Compound	System	Method	Remark	Result
oxidative attack of aqueous HO<sub>2</sub>⁻ on the Si–Ge bond of the SiH<sub>2</sub>(OH)–GeH<sub>3</sub> cluster model of SiGe	explicit solvation by 3 extra waters, 1 molar etchant, oxidation in more than one elementary step	LC-ωPBE-D3(BJ)/SMD//B3LYP-D4	this method missed its lab check	ΔG of the reactant complex vs. separated reactants (25 °C) -12.6 kJ/mol; relative Gibbs energy of TS1 (Si-O formation, 25 °C, separated reactants taken as zero) 26.1 kJ/mol; G(adduct intermediate) − G(separated reactants) at 25 °C -1.8 kJ/mol; Gibbs energy at 25 °C of the 2nd TS (forming bond Ge–O, breaking bonds Si–Ge and O–O, one hydrogen transfer) minus that of the separated reactants 39.9 kJ/mol; relative free energy of the product complex (PC) at 25 °C, with the sum of the isolated reactants set to zero -449.8 kJ/mol
aq. reaction producing CH<sub>3</sub>COOH + SiH<sub>2</sub>(OH)(OSiH<sub>2</sub>OH) from CH<sub>3</sub>C(O)OOH + SiH<sub>2</sub>(OH)(SiH<sub>2</sub>OH)	undissociated species, c = 1 mol/L, pure H2O as implicit solvent only	PBE0-D3(BJ)/SMD//B3LYP-D4	checked against only a few measurements	Gibbs free energy of reaction at 25 °C -544.8 kJ/mol
gas-phase dissociative electron attachment e⁻ + GeMeI → GeI + CH3⁻	-	ωB97M-V//ωB97X-D3(BJ)	not checked against measurements	thermochemical reaction threshold ΔE(0 K) 2.58 eV
gas-phase oxidative addition Ir(C2H4)Cp + SiH2Cl2 → Ir(SiH2Cl)(C2H4)CpCl	-	r²SCAN-D4//ωB97X-D3(BJ)	the same calculation in ωB97M-V missed its lab check on transition metals' reaction enthalpies	Δ<sub>r</sub>H(298 K) -176.1 kJ/mol
N on O's site in amorphous In-Ga-Zn oxide (In:Ga:Zn = 5:1:6)	at an O site originally bonded to Ga at 1.82 Å, In at 2.15 Å, In at 2.16 Å, Fermi level at the conduction band minimum, against ½N2 and ½O2	HSE06	a learned potential made the glass; not checked against measurements, and a related check on crystals missed; a single hole may be bound too weakly; one site in one model; may include the glass's own relaxation	E^f (q = 0) 4.44 eV
fluorine interstitial defect in amorphous In-Ga-Zn oxide of metal composition In:Ga:Zn = 10:1:1	site where it relaxes to a fluoride ion in charge state -1, F coordinated to two In atoms at 2.07 and 2.21 Å, E<sub>F</sub> at the CBM, relative to ½F<sub>2</sub>	HSE06	a learned potential made the glass; not checked against measurements; one site in one model	E^f (q = -1) -2.99 eV
clean (0001) surface of ruthenium	Si atom (bonded to N and 3 C; one of 2 alike) of intact adsorbed SiMe3(NHSiMe3), areal coverage of 0.99 per square nanometer	RPBE ΔSCF on r²SCAN+rVV10 geometries	not checked against measurements; at best metastable, as a reacted form is lower	core-level Si 2p3/2 binding-energy shift (relative to Si bonded to N and 3 C in gaseous SiMe3(NHSiMe3), after adding the adsorbate-free surface's work function) -0.41 eV
the reaction CCHCO* → CCHC* + O* on Ir(211)	-	RPBE//rev-vdW-DF2	not checked against measurements	reaction energy for separately adsorbed reactants and products 0.10 eV